Simulation summary

1. an O vacancy near the interface of amorphous HfO2 on amorphous Al2O3, 0.5 Å into the amorphous HfO2 from interface 2, at a site bonded to 1 Al + 3 Hf: DFT-HSE06 (remark: one site in one model; a metastable level; not converged with the cell's size; a lower structure may be missing; this method missed its lab check) transition level above valence band of amorphous HfO2 (+2/+1) 4.35 eV, transition level below conduction band of amorphous HfO2 (+2/+1) 1.21 eV, transition level above valence band of amorphous Al2O3 (+2/+1) 4.10 eV, transition level below conduction band of amorphous Al2O3 (+2/+1) 1.34 eV
2. O vacancy with added F near the amorphous HfO<sub>2</sub>/amorphous SiO<sub>2</sub> interface, 0.3 Å into the amorphous HfO2 from interface 1: HISS (remark: one site in one model; a metastable level in HSE06; the same calculation in HSE06 missed its lab check) transition level above valence band of amorphous HfO2 (0/-1) 3.04 eV
3. extra H atom at an interstitial site near the amorphous HfO<sub>2</sub>/amorphous InGa<sub>3</sub>Zn<sub>2</sub>O<sub>8</sub> interface, 0.9 Å into the amorphous InGa3Zn2O8 from interface 1, bonded to 1 O at charge +1, bonded to 1 O at charge -1: DFT-HSE06 (remark: one site in one model; one charge is only metastable; includes a wider rearrangement of the stack; the H stays a proton, with its electrons on the stack's own atoms; this method missed its lab check) transition level above valence band of amorphous HfO2 (+1/-1) 3.43 eV, transition level below conduction band of amorphous HfO2 (+1/-1) 2.13 eV